Calculated properties

Within DFT-r2SCAN, the lithium lanthanum cerium sulfide Li2LaCeS4 (P2/m, #10) is found to have an opposite-spin valence band edge below the VBM of 1.87 eV and a conduction band edge splitting ΔEc between spin channels of 0.11 eV.
the lithium calcium nickel fluoride Li2CaNiF6 (R3, #146) was studied in r2SCAN+U, where its opposite-spin valence band edge below the VBM equals 0.20 eV and its conduction band edge splitting ΔEc between spin channels equals 1.03 eV.
K2Ni(H2P2O7)2·2H2O (P-1) was studied in r2SCAN+U, where its opposite-spin valence band edge below the VBM equals 0.02 eV and its conduction band edge splitting ΔEc between spin channels equals 0.65 eV.
Cs2KCrF6 (Fm-3m) was studied in r2SCAN+U, where its opposite-spin valence band edge below the VBM equals 2.27 eV and its conduction band edge splitting ΔEc between spin channels equals 0.84 eV.